| Crystal | System | Theory | Remark | Result |
|---|---|---|---|---|
| a-Al₂O₃ | reaction Al-O + HBr → Al-Br + H-O of one molecule with one Al-O bond, transition state for attack at the Al of one AlO4 unit, on a typical 1.74 Å bond whose leaving O is shared by 3 Al at 114° and 116° to it | r²SCAN+rVV10 | a learned potential made the glass; other bonds change too; the highest of 2 saddles; the attacked bond doesn't fully break; a higher saddle may lie on the way; the search may have missed a lower form | Bader charge on the attacked Al atom 2.48 e; net atomic charge of the leaving O from Bader analysis -1.66 e; Bader charge of the bromine from the molecule -0.46 e; AIM charge on the hydrogen atom being transferred 0.33 e |
| a-AlN | reaction Al-N + HBr → Al-Br + H-N of one molecule with one Al-N bond, in the reaction product formed at one typical 1.87 Å bond, where the attacked Al had 4 N ligands and the departing N bound 3 Al at 110° and 114° to that bond | r²SCAN+rVV10 | a learned potential made the glass; other bonds change too; the molecule falls apart with no barrier; the attacked bond doesn't fully break | Bader charge on the attacked Al atom 2.42 e; net atomic charge of the leaving N from Bader analysis -2.02 e; Bader charge of the bromine from the molecule -0.94 e; AIM charge on the hydrogen atom being transferred 0.38 e |
| a-HfAl₂O₅ | reaction Al-O + NH3 → Al-NH2 + H-O of one molecule with one Al-O bond, in the absence of the molecule, at one typical unreacted 1.82 Å bond, where the Al to be attacked has 5 O ligands and the leaving O binds 3 Al at 98° and 132° to that bond | r²SCAN+rVV10 | a learned potential made the glass | Bader charge on the attacked Al atom 2.52 e; net atomic charge of the leaving O from Bader analysis -1.66 e |